First-principles data

LAK on r2SCAN geometries run on gallium zinc oxide (amorphous, 1 Ga per 2 Zn), Ga atom (bonded to 4 O; 2.56 Å from the defect) at interstitial H (charge -1; as a hydroxyl; nearest metals Zn at 2.4 Å, Ga at 2.6 Å, Zn at 2.6 Å, Ga at 2.6 Å and Zn at 3.0 Å) (remark: such values missed their lab check; a learned potential made the glass; metals trap two of the electrons, and in HSE06 such forms are almost never as stable as charge +1) finished: ⁷¹Ga quadrupole coupling constant (C_Q) = 17.2 MHz
r2SCAN run on GaN(0001) with 75% of a monolayer of Cl, counted per top Ga atom, one impact of a neutral 25 eV Ar atom, incident along the normal, on a line that passes 1.42 Å from Cl 1.8 Å above the top and 0.16 Å from Ga 0.1 Å below the top, slab at 0 K, at the moment of the greatest force on the projectile (remark: not checked against measurements; one trajectory, not a mean) finished: potential energy relative to the slab at rest and the projectile at infinity = 11.16 eV
r2SCAN+rVV10 run on Ge(100)-(2×1):H,SH in which every dimer carries one SH and one H and every SH sits on the same side of the row, etch step (*Ge)2(*GeH)Ge(SH) + H2O(g) + H2O(g) → (*Ge)(*GeH)Ge(OH)(SH) + *GeH + H2O(g) (H2O breaking the Ge-Ge back bond, with a second H2O as the proton's relay), at a site where one Ge atom starts bonded to S at 2.26, Ge at 2.45, Ge at 2.46, Ge at 2.50 Å, 1.28 nm² cell finished: ZPVE correction to the activation barrier from the adsorbed state = -0.15 eV, ZPE correction to the transition-state energy (vs. separated reactants) = 0.03 eV, zero-point contribution to E_coads of both molecules before reaction = 0.18 eV, difference in zero-point vibrational energy between the separated products and the separated reactants = -0.01 eV
r2SCAN+rVV10 run on one He atom on free-standing 1H-MoSe2 monolayer containing one O_Se substitution in the upper Se sublayer (remark: r2SCAN+rVV10 missed its lab check on the few such cases measured) finished: potential energy at the permeation saddle point relative to infinite gas–sheet separation = 4.76 eV, E_ads in the upper-side physisorption well (negative = bound) = -0.022 eV, E_b for crossing the sheet from the upper-side physisorption well = 4.78 eV
binary-encounter-Bethe (BEB) theory on G0W0 levels//ωB97X-D3(BJ) run on gaseous PCl2(NCO), name: dichloro(isocyanato)phosphine (remark: not checked against measurements) finished: electron energy at the peak of the ionisation cross section = 76 eV
ωB97M-V/SMD//B3LYP-D4 run on fourth transition state in the aqueous cleavage of the Si-Si bond of Si(SiH3)F2-SiH3 (a cluster model of silicon) by HF2⁻, 6 further explicit waters, etchant at 1 mol/L, associative path; at this point: 2 H transfers finished: IAO charge on the central Si atom = 1.67 e, IAO charge on the leaving Si = -0.22 e
PBEsol on HSE06 geometries run on monoclinic Ga2O3, substitutional palladium on the gallium site, charge -1, spin 1, on the Ga site with 6 O at a mean 2.00 Å, about Cs symmetry, nucleus: Ga with 6 O at 1.89 to 2.09 Å, 3.06 Å from the atom with the most spin, mean of 2 alike (remark: the isotropic part lacks core polarization) finished: gallium-69 contact hyperfine constant = -8.08 MHz, anisotropic part (A∥ − a_iso)/2 of the ⁶⁹Ga hyperfine interaction = -0.43 MHz
harmonic transition-state theory on optB88-vdW//rev-vdW-DF2 run on the reaction H2O* + Cl* → HCl* + OH* on Al-terminated D023-ZrAl3(110) (remark: the same calculation in rev-vdW-DF2 missed its lab check on barriers) finished: log10(k_f/s⁻¹) at 200 °C, per site at unit coverages = 5.9, log10(k_f/s⁻¹) at 300 °C, per site at unit coverages = 7.0, log10(k_f/s⁻¹) at 400 °C, per site at unit coverages = 7.7, 300 °C reverse rate constant per site at unit coverages, log10(k/s⁻¹) = 9.4
r2SCAN run on amorphous In-Ga-Zn-O (In:Ga:Zn = 2:1:3), In atom (bonded to 5 O; 3.29 Å from the defect) at interstitial H (charge +1; as a hydroxyl; nearest metals Zn at 2.2 Å, Zn at 2.4 Å, Zn at 2.4 Å, Zn at 2.5 Å and Zn at 3.2 Å) (remark: such values missed their lab check, which had only other elements; a learned potential made the glass; includes a lasting rearrangement of the glass) finished: nuclear quadrupole interaction constant C_Q(¹¹⁵In) = -259 MHz, EFG asymmetry parameter η = 0.85
PBEsol run on single Sb atom adsorbed at an A-type, square-microfaceted step of Au(111) (remark: the same calculation in r2SCAN+rVV10 missed its lab check on barriers) finished: diffusion barrier for hops on the terrace above the step = 0.162 eV, diffusion barrier for hopping along the lower step edge = 0.635 eV, hopping barrier for interlayer transport down the step, measured from the upper-edge site = 0.506 eV, step-edge (Ehrlich–Schwoebel) barrier for interlayer hopping, descent saddle minus terrace saddle = 0.127 eV, downhill exchange barrier at the step, from the upper edge = 0.084 eV, ES barrier for descent by exchange, E_saddle(step) − E_saddle(terrace) = -0.295 eV
r2SCAN run on 3C-SiC (F-43m), interstitial N, net spin 1 μB at charge 0 and 0 μB at charge -1 (remark: one charge would lose its carrier to a band; such values missed their lab check) finished: reorganization energy in charge state 0, from the optimized geometry of charge state -1 = 0.70 eV, Huang–Rhys factor in charge state 0, starting from the geometry of charge state -1 = 17, effective phonon energy ħΩ in charge state 0, along the 0/-1 configuration coordinate = 38 meV, effective phonon energy ħΩ in charge state -1, along the 0/-1 configuration coordinate = 57 meV
HSE06 run on an O vacancy near the interface of SiO2 on the polar faces of Al0.25Ga0.75N, 5.8 Å into the amorphous SiO2 from interface 2, the N face, (000-1), of Al0.25Ga0.75N against SiO2, at a site bonded to 2 Si (remark: one site in one model; shallow levels aren't counted; a nearby site is lower; a lower state of another sort isn't counted) finished: q(E_F = E_VBM), Al0.25Ga0.75N = 2 e, stable defect charge state at E_F = E_C of Al0.25Ga0.75N = 0.00 e
HSE06 (partly with r2SCAN force constants) + T-matrix and Boltzmann transport run on MgO (Fm-3m), Pd on Mg's site, charge +2, no free-carrier scattering (remark: the same calculation in r2SCAN missed its lab check on dopants that give free carriers; the defect's scattering is probably a little low) finished: lattice thermal conductivity κ_L (300 K, 1e17 defects/cm³) = 54.8 W/m-K, phononic thermal conductivity at 300 K with 1 × 10¹⁸ defects per cubic centimeter = 54.6 W/m-K, k_L (300 K, defect conc. 1e19 cm⁻³) = 52.7 W/m-K, phononic thermal conductivity at 300 K with 1 × 10²⁰ defects per cubic centimeter = 41.0 W/m-K, k_L (300 K, defect conc. 1e21 cm⁻³) = 18.9 W/m-K
LC-ωPBE-D3(BJ)/SMD//B3LYP-D4 run on aqueous HF/H3O⁺ cleavage of the Ge–Ge bond in Ge(OH)3–GeH3, a cluster model for germanium, 3 further explicit waters, etchant at 1 mol/L, its parts already together, associative path (remark: this method missed its lab check; in ωB97M-V/SMD it lies below a neighboring minimum, so is no barrier from that side) finished: ΔG(separated reactants → H-transfer TS3) at 25 °C = 181.1 kJ mol⁻¹
HSE06 ΔSCF run on SiO2 on Si(001) (model 2), Si atom (bonded to 3 O at 1.61 to 1.65 Å and 1 Si at 2.49 Å; 1.2 Å from the defect's centre; 5.6 Å into the amorphous SiO2 from the other interface) at an O vacancy (charge 0; 5.2 Å into the amorphous SiO2 from the interface) in a stack (remark: atoms' shifts narrowly missed their lab check; one small model of the interface; the frozen core made Si's shifts 12% too large in test molecules; includes this model's interface dipole) finished: Si 2p core-level shift relative to the mean binding energy inside defect-free Si = 3.63 eV
RPBE on r2SCAN geometries run on W2N (I4_1/amd), substitutional manganese on the tungsten site (remark: not checked against measurements; the host's order may not be its lowest) finished: Mn impurity formation energy, referenced to bulk Mn and bulk W = -0.50 eV
HSE06 run on wurtzite AlN (P6_3mc), substitutional lithium on the aluminum site complexed with substitutional sulfur on the nitrogen site, charge +1, spin 1, about Cs symmetry, nucleus: N with 4 Al at 1.88 to 1.90 Å, 2.91 Å from the atom with the most spin, mean of 2 alike finished: site-projected net spin of p character (PAW sphere) = 0.031 electrons
LAK on r2SCAN geometries run on amorphous In-Ga-Zn-O (In:Ga:Zn = 1:1:2), O atom (bonded to 2 In and 1 Ga; 3.21 Å from the defect) at an O vacancy with one H 4.3 Å away (charge -1; as H on metal; the missing O was bonded to 2 In and 2 Zn; the metals nearest to the vacant site are In at 1.7 Å, Zn at 1.9 Å, Zn at 2.0 Å, Zn at 2.6 Å and Zn at 3.3 Å) (remark: such values missed their lab check; a learned potential made the glass; it may ionize in a larger cell; metals trap two of the electrons, and in HSE06 such forms are almost never as stable as charge +1; includes a lasting rearrangement of the glass) finished: ¹⁷O quadrupolar coupling constant C_Q = 2.94 MHz
PBEsol on HSE06 geometries run on InGaZnO4 (P2/m), W on In's site next to interstitial F, Ga and Zn ordered in rows, charge +1, spin 1/2, on the In site with 6 O at a mean 2.19 Å, about Cs symmetry, nucleus: Zn with 4 O at 1.96 to 2.05 Å, 3.52 Å from the atom with the most spin, mean of 2 alike (remark: sensitive to the k-mesh; the isotropic part lacks core polarization) finished: ⁶⁷Zn isotropic hyperfine interaction A_iso = 0.77 MHz, axial hyperfine parameter b(⁶⁷Zn) (where A∥ = a + 2b) = 0.12 MHz
HSE06 ΔSCF on r2SCAN+rVV10 geometries run on OH- and NH-covered beta-phase Si3N4(0001) (6.0 and 6.0 per nm², respectively), surface N atom (bonded to 2 H and 2 Si; donating 2 H bonds to O; 1.3 Å below the adsorbate-free surface's top heavy atom) beside intact adsorbed WF6, coverage 0.67 per nm² (remark: its lab check passed, but had no case like this; the surface is metastable, as it has a lower form; a bond of the surface opens) finished: N 1s BE (vs. E_vac of the adsorbate-free surface, one-point calibration to experiment) = 405.78 eV, N 1s core-level shift with respect to the substrate line = 2.88 eV
r2SCAN+rVV10 + harmonic transition-state theory on rescaled r2SCAN geometries and vibrations run on CoSi (P2_13), Br_i migration, on the way Br takes a site of Co and pushes that atom out (remark: not checked against measurements; the small cell strains the interstitial, raising its energy; the small cell strains the saddle, raising its energy; one saddle of the network is mostly a move of host atoms, with an assumed prefactor; an unconverged hop may be higher; most of the impurity would be trapped at vacancies, so a measured diffusivity would be lower) finished: base-10 logarithm of the diffusivity D (m²/s) at 100 °C = -20.9, base-10 logarithm of the diffusivity D (m²/s) at 400 °C = -14.9, base-10 logarithm of the diffusivity D (m²/s) at 800 °C = -12.1, effective activation energy of diffusivity, −k_B d(ln D)/d(1/T), at 400 °C = 0.99 eV, log10 of the diffusion pre-exponential factor D_0 (m²/s) at 400 °C = -7.5
optB88-vdW//rev-vdW-DF2 run on reaction Ni(acac)2* → Ni(CH3C(O)CHC(CH2)O)(acac)* + H* on Ni/Si-terminated NiSi(111) precovered with 3.9 CH3 per nm², 1.54 nm² cell, acac: acetylacetonate (remark: the same calculation in rev-vdW-DF2 missed its lab check on clean surfaces' barriers; it binds differently on the clean surface) finished: transition-state destabilization relative to the clean surface, both energies referenced to the gas (positive = less stable) = 1.60 eV
PBE0-D3(BJ)/SMD//B3LYP-D4 run on aqueous-phase hydrolysis of the Si-O linkage by water in the Si(OH)F2-OSiH3 cluster representing SiO2, 2 further explicit waters, in pure water, associative path (remark: this method missed its lab check) finished: Gibbs free energy of activation ΔG‡ at 25 °C for the greatest climb from the reactants or any previously reached minimum = 55.1 kJ mol⁻¹, log10 of the Eyring rate constant per bond (s⁻¹) in pure water at 25 °C = 3.1
ωB97M-V/C-PCM//B3LYP-D4 run on the aqueous oxidation of the Si-Si bond of SiH(OH)-Si on an edge of a ten-atom cage cut from silicon and capped with H, as on a (100) face (a cluster model of silicon) by peracetic acid with HF, 3 further explicit waters, etchant at 1 mol/L, its parts already together, multistep oxidation (remark: this method missed its lab check; the change with temperature is unreliable) finished: log₁₀(k_TST/s⁻¹) per bond (80 °C, [preassociated etchant] = 1 M) = -1.5
optB88-vdW//rev-vdW-DF2 run on reaction cyclo[CCCHCHCH]* → CHCHCHCC* on Al/Cu-terminated η2-CuAl(001) (axes b < c < a) (remark: the same calculation in rev-vdW-DF2 missed its lab check) finished: transition-state energy relative to the adsorbed reactant = 1.78 eV
HSE06 run on near-interface N_O in an a-SiO2/a-InGaZnO4 stack, 6.5 Å into the amorphous InGaZnO4 from interface 1, at a site bonded to 1 Ga + 1 In + 1 Zn (remark: one site in one model; the glass itself may hold the carrier; includes a wider rearrangement of the stack; not converged with the cell's size; an unsure charge correction; this method missed its lab check) finished: (+4/-1) charge transition level above the VBM of amorphous InGaZnO4 = 2.29 eV, E_CBM(a-InGaZnO4) − ε(+4/-1) = 0.33 eV, (+4/-1) charge transition level above the VBM of amorphous SiO2 = 2.65 eV, E_CBM(a-SiO2) − ε(+4/-1) = 4.83 eV
r2SCAN+rVV10 run on α-cristobalite SiO2(101) at a hydroxyl coverage of 4.9 nm⁻² (one OH per silanol Si), reaction O-AlH2(NEtMe2)* + H2O → O-AlH(OH)(NEtMe2)* + H2 (co-reactant's ligand exchange; following O-H* + AlH3(NEtMe2) → O-AlH2(NEtMe2)* + H2; the grafted Al is bonded to one O of the surface), 1.63 nm² cell finished: imaginary wavenumber of the transition state (lower limit) = 395 cm-1
DD-RSH-CAM run on Mg3CdTe4 (P-43m), interstitial Ru, an ordered alloy (remark: a lower state may be missing; this method missed its lab check on levels) finished: 0–0 transition energy for hole capture starting from charge state 0 = 2.13 eV, lattice relaxation energy for hole capture by the 0 charge state = 0.43 eV, free-to-bound emission peak (radiative hole capture, initial q = 0) = 1.70 eV, emission FWHM at 300 K for hole capture in charge state 0 = 0.36 eV
r2SCAN run on amorphous In-Ga-Zn-O (In:Ga:Zn = 1:3:6), Zn atom (bonded to 4 O; 3.40 Å from the defect) at interstitial H (charge -1; as a hydroxyl; nearest metals Zn at 2.5 Å, Zn at 2.6 Å, In at 2.7 Å, In at 2.8 Å and In at 3.1 Å) (remark: not checked against measurements; a learned potential made the glass; metals trap two of the electrons, and in HSE06 such forms are almost never as stable as charge +1; without the cell's charged background, about 0.2 eV higher per unit of positive charge; with the core hole its sign may differ) finished: Zn 1s binding energy shift without final-state effects, relative to the Zn average in the defect-free film = -0.19 eV, initial-state Zn 1s core-level shift (CLS) from the same atom's binding energy in the pristine structure = 0.07 eV
r2SCAN run on Pd2Si (P-62m), cadmium diffusing by the vacancy mechanism, on Pd's site, paired with a vacancy of Pd finished: Bader charge on Cd at the saddle point = 0.51 e, Cd magnetic moment at the saddle point = 0 Bohr magnetons, transition-state relaxation volume = 7.2 Å³, closest Cd-Pd contact in the saddle-point configuration = 2.61 Å, closest Cd-Si contact in the saddle-point configuration = 2.72 Å
RPBE on r2SCAN geometries run on AlSc (Pm-3m), titanium diffusing by the vacancy mechanism, on Sc's site, paired with a vacancy of Sc (remark: the same calculation in r2SCAN missed its lab check; the whole cell distorts, so it may depend on the cell's size) finished: activation energy for diffusion with a frozen-in vacancy concentration = 1.40 eV
optB86b-vdW run on bilayer of SnSSe (Se-Sn-S from the bottom) on SnSSe (S-Sn-Se from the bottom) sliding from AbC AcB to AbC BaC stacking, sites lettered from the bottom, anions in capitals (remark: not checked against measurements; sensitive to the choice of valence shells) finished: E_b = 20.89 meV Å⁻², energy barrier for interlayer sliding = 21.02 meV per unit cell, interlayer slip barrier per unit interface area = 1.725 meV Å⁻², peak interlayer shear stress τ_max = 403 MPa